{"compound": "Ni2YSi2(100) slab", "space_group": "I4/mmm, tetragonal", "system": "7.8 Å film", "method": "DFT-PBEsol", "surface energy [J/m²]": 2.02}
{"compound": "GeSi2O6", "space_group": "C2, monoclinic", "method": "DFT-PBEsol", "lattice constant a [Å]": 8.666, "lattice constant b [Å]": 4.923, "lattice constant c [Å]": 5.511}
{"compound": "Ta3Nb3S4O4", "space_group": "Pm", "method": "DFT-PBE", "remark": "doubtful: the cell and its end members may not have kept one structure", "energy of mixing from Nb3S2O2 and Ta3S2O2 in the Pm structure [meV/atom]": 2.667}
{"compound": "AlIn2Sb3(100) slab", "space_group": "I-4m2, tetragonal", "system": "9.2 Å film", "method": "DFT-PBE", "electron affinity [eV]": 3.85}
{"compound": "GeSi5", "space_group": "P-1, triclinic", "system": "substitutional antimony impurity at the germanium site (Sb_Ge), 1 in 4", "method": "SCAN", "remark": "doubtful: it includes the strain energy of another functional's geometry", "substitution energy [eV]": 1.05}
{"compound": "cubic RbBH4", "space_group": "F-43m", "system": "(001) surface, 13.9 Å film", "method": "DFT-PBEsol", "surface energy [J/m²]": 0.12}
{"compound": "FeTi2P2Cl2", "space_group": "P1", "system": "Se substituting for P (4-fold site), 1 in 8", "method": "DFT-r2SCAN", "density of states within about 0.4 eV of the Fermi level [states/eV per atom]": 0.469, "spin polarisation near the Fermi level [%]": -33.38, "net spin moment of the cell [μB]": 7.193, "largest spin moment on one atom [μB]": 2.332}
{"compound": "ordered Ge0.25Si0.75O2", "space_group": "Cmmm, orthorhombic", "system": "neutral oxygen vacancy (V_O) (site 2 of 3), 24-atom cell", "method": "DFT-HSE06", "calculated widest gap near the Fermi level [eV]": 4.325, "calculated gap between filled and empty levels [eV]": 4.325}
{"compound": "Ti2Mg4SiGeO12", "space_group": "R3, rhombohedral", "method": "DFT-r2SCAN", "hole mass (harmonic mean over directions) [m_e]": 1.638}
{"compound": "LuRbSe2(11-20) slab", "space_group": "R-3m, rhombohedral", "system": "8.3 Å film", "method": "DFT-PBE", "calculated smallest direct gap [eV]": 2.145}
{"compound": "Nb2ZrHf2S10", "space_group": "Cm, monoclinic", "system": "sheet, 1 layer", "method": "DFT (LDA)", "calculated band gap [eV]": 0.00}
{"compound": "ordered Si0.5Ge0.5", "space_group": "Cm, monoclinic", "system": "neutral silicon vacancy (V_Si) (site 1 of 6), 36-atom cell", "method": "DFT-PBEsol", "mean outward shift of the defect site's first shell of neighbours [Å]": -0.345, "largest shift of a host atom [Å]": 0.689}